Calculated properties

Calculations on Ba3AsPO8 [R3m] (+3% uniaxial strain along [0001]) with PBEsol+D3 yield an electron band mass of 0.49 m_e. Calculations on BiSbSTe₂ [R3m] (-1% biaxial strain in the (0001) plane) with PBE+D3(BJ) (remark: doubtful) yield an electron band mass of 0.28 m_e. Calculations on the nickel oxide NiO [R3̄m] (-1.2% uniaxial strain along [0001]) with revPBE (remark: doubtful: the k-points may have missed a band edge, or a crossing of bands) yield an electron band mass of 1.00 m_e. Calculations on the lanthanum lutetium aluminum oxide LaLuAl₂O₆ [I4̄2m] with GGA-PBE yield an electron band mass of 0.64 m_e. With RPBE, we obtain for Ge₆SSe₃Te₂ [Cm] an electron band mass of 0.27 m_e. Calculations on cubic CsPbCl3 [Pm-3m] with PBE+D3 yield an electron band mass of 0.25 m_e. With GGA-PBEsol, we obtain for ordered Sn₀.₄Si₀.₆C [R3m] (+1% biaxial strain in the (10-10) plane) an electron band mass of 0.32 m_e. With GGA-PBE, we obtain for cotunnite (PbCl₂) [Pnma] (+1.5% biaxial strain in the (010) plane) (remark: doubtful) an electron band mass of 0.92 m_e. With LAK, we obtain for ordered Si₀.₅Ge₀.₅O₂ [P2₁/c] an electron band mass of 0.36 m_e. Calculations on In₂GeSiO₇ [Cm] (+2.4% biaxial strain in the (001) plane) with GGA-PBE yield an electron band mass of 0.28 m_e. Calculations on the potassium silver bromide KAgBr₂ [P3̄m1] (on the lattice of KAgCl2) with LDA yield an electron band mass of 0.25 m_e. Calculations on ScNbO4 [P-4m2] with LAK (remark: doubtful) yield an electron band mass of 0.73 m_e. With GFN1-xTB (tight binding), we obtain for ordered Ge₀.₂₅Si₀.₇₅ [Cm] (-1% uniaxial strain along [001]) (remark: doubtful: the gap is so narrow that the bands may be inverted) an electron band mass of 0.33 m_e. Calculations on Na3Cl2I [P-6m2] with GGA-PBE yield an electron band mass of 0.38 m_e. Calculations on the calcium fluoride CaF₂ [Pnma] with r²SCAN yield an electron band mass of 0.58 m_e. With LDA, we obtain for wurtzite CdSe an electron band mass of 0.04 m_e. Experimentally, CdSe (P63mc) has an electron mass of 0.13 m_e (at Γ). Calculations on ordered W₀.₅Mo₀.₅S₂ [Pm] (-0.5% biaxial strain in the (001) plane) with PBE+D3(BJ) (remark: doubtful) yield an electron band mass of 0.57 m_e. Calculations on Sr₂SnGeF₈ [P4mm] with vdW-DF-C09 yield an electron band mass of 0.73 m_e. Calculations on Al₄TeSeS₂ [P3m1] with LDA (remark: doubtful: the gap is so narrow that the bands may be inverted) yield an electron band mass of 0.64 m_e. Calculations on InGaAl8As10 [Cm] (+2% biaxial strain in the (100) plane, other dimensions held) with GGA-PBE yield an electron band mass of 0.07 m_e. Calculations on MgZn2O3 [P3m1] (+2.4% biaxial strain in the (0001) plane) with GLLB-SC yield an electron band mass of 0.33 m_e. Calculations on the strontium scandium hafnium oxide SrSc₂HfO₆ [Pmc2₁] with r²SCAN yield an electron band mass of 1.37 m_e. With rSCAN, we obtain for β-Si₃N₄ [P6₃/m] an electron band mass of 0.50 m_e. Measurements on Si3N4 (amorphous) find an electron mass of 0.5 m_e (film, approximate value). Calculations on Lu2ZnS4 [Fd-3m] (on the lattice of Lu2CdS4) with GGA-PBE yield an electron band mass of 0.20 m_e.